{"compound": "Cu2TaF8", "space_group": "P-3m1", "method": "r2SCAN+U", "principal component of the electric field gradient at the copper site [×10²¹ V/m²]": 8.29, "Cu-site field-gradient asymmetry parameter": 0.00, "magnitude of the Cu quadrupole coupling constant [MHz]": 44.1, "highest nuclear quadrupole resonance frequency of copper [MHz]": 22.0, "principal component of the electric field gradient at the tantalum site [×10²¹ V/m²]": 23.3, "Ta-site field-gradient asymmetry parameter": 0.00}
{"compound": "rhombohedral Y-Fe-Co-Ni compound Y3Fe6Co2Ni", "space_group": "R-3m", "method": "r2SCAN meta-GGA", "principal component of the electric field gradient at the nickel site [×10²¹ V/m²]": -2.23, "Ni-site field-gradient asymmetry parameter": 0.00, "magnitude of the Ni quadrupole coupling constant [MHz]": 8.73, "highest nuclear quadrupole resonance frequency of nickel [MHz]": 4.36}
{"compound": "Y7FeCl12", "space_group": "R-3", "method": "r2SCAN+rVV10", "principal component of the electric field gradient at the iron site [×10²¹ V/m²]": 8.50, "Fe-site field-gradient asymmetry parameter": 0.24}
{"compound": "Ti4NbNi5Sn5", "space_group": "R3m", "method": "r2SCAN meta-GGA", "principal component of the electric field gradient at the niobium site [×10²¹ V/m²]": -1.76, "Nb-site field-gradient asymmetry parameter": 0.00, "magnitude of the Nb quadrupole coupling constant [MHz]": 13.6, "highest nuclear quadrupole resonance frequency of niobium [MHz]": 2.27}
{"compound": "SrPdPtGa2", "space_group": "P4/nmm", "method": "r2SCAN meta-GGA", "principal component of the electric field gradient at the strontium site [×10²¹ V/m²]": 1.52, "Sr-site field-gradient asymmetry parameter": 0.00, "magnitude of the Sr quadrupole coupling constant [MHz]": 11.2, "highest nuclear quadrupole resonance frequency of strontium [MHz]": 1.86, "principal component of the electric field gradient at the palladium site [×10²¹ V/m²]": 8.80, "Pd-site field-gradient asymmetry parameter": 0.00}
{"compound": "triclinic C12H21CuN2Si", "space_group": "P-1", "method": "r2SCAN+rVV10", "principal component of the electric field gradient at the copper site [×10²¹ V/m²]": -11.9, "Cu-site field-gradient asymmetry parameter": 0.26, "magnitude of the Cu quadrupole coupling constant [MHz]": 63.1, "highest nuclear quadrupole resonance frequency of copper [MHz]": 31.9, "principal component of the electric field gradient at the silicon site [×10²¹ V/m²]": 4.07, "Si-site field-gradient asymmetry parameter": 0.46}
{"compound": "monoclinic Ca-Rh-Ga compound Ca2RhGa", "space_group": "P21/m", "method": "r2SCAN meta-GGA", "principal component of the electric field gradient at the rhodium site [×10²¹ V/m²]": 3.92, "Rh-site field-gradient asymmetry parameter": 0.76, "principal component of the electric field gradient at the gallium site [×10²¹ V/m²]": 10.7, "Ga-site field-gradient asymmetry parameter": 0.26, "magnitude of the Ga quadrupole coupling constant [MHz]": 44.4, "highest nuclear quadrupole resonance frequency of gallium [MHz]": 22.5}
{"compound": "tetragonal K8CaPo6", "space_group": "I-42m", "method": "r2SCAN+rVV10", "principal component of the electric field gradient at the potassium site [×10²¹ V/m²]": 0.84, "K-site field-gradient asymmetry parameter": 0.80, "magnitude of the K quadrupole coupling constant [MHz]": 1.23, "highest nuclear quadrupole resonance frequency of potassium [MHz]": 0.677, "principal component of the electric field gradient at the calcium site [×10²¹ V/m²]": 2.16, "Ca-site field-gradient asymmetry parameter": 0.00}
{"compound": "monoclinic lanthanum zinc chloride LaZnCl5", "space_group": "C2/c", "method": "r2SCAN+rVV10", "principal component of the electric field gradient at the lanthanum site [×10²¹ V/m²]": 4.18, "La-site field-gradient asymmetry parameter": 0.56, "magnitude of the La quadrupole coupling constant [MHz]": 20.8, "highest nuclear quadrupole resonance frequency of lanthanum [MHz]": 4.31, "principal component of the electric field gradient at the zinc site [×10²¹ V/m²]": -1.11, "Zn-site field-gradient asymmetry parameter": 0.35}
{"compound": "monoclinic Ti-Pd-Al compound TiPd4Al", "space_group": "C2/m", "method": "r2SCAN meta-GGA", "principal component of the electric field gradient at the titanium site [×10²¹ V/m²]": 1.10, "Ti-site field-gradient asymmetry parameter": 0.27, "magnitude of the Ti quadrupole coupling constant [MHz]": 6.60, "highest nuclear quadrupole resonance frequency of titanium [MHz]": 1.40, "principal component of the electric field gradient at the aluminum site [×10²¹ V/m²]": -1.07, "Al-site field-gradient asymmetry parameter": 0.36}
{"compound": "monoclinic Y6Ge3AsS2", "space_group": "C2/m", "method": "r2SCAN meta-GGA", "principal component of the electric field gradient at the arsenic site [×10²¹ V/m²]": -1.94, "As-site field-gradient asymmetry parameter": 0.85, "magnitude of the As quadrupole coupling constant [MHz]": 14.6, "highest nuclear quadrupole resonance frequency of arsenic [MHz]": 8.14, "principal component of the electric field gradient at the sulfur site [×10²¹ V/m²]": -1.21, "S-site field-gradient asymmetry parameter": 0.70}
{"compound": "tetragonal cadmium gallium aluminum sulfide CdGaAlS4", "space_group": "I-4", "method": "r2SCAN meta-GGA", "principal component of the electric field gradient at the aluminum site [×10²¹ V/m²]": 0.43, "Al-site field-gradient asymmetry parameter": 0.00, "magnitude of the Al quadrupole coupling constant [MHz]": 1.52, "highest nuclear quadrupole resonance frequency of aluminum [MHz]": 0.456, "principal component of the electric field gradient at the sulfur site [×10²¹ V/m²]": -8.10, "S-site field-gradient asymmetry parameter": 0.77}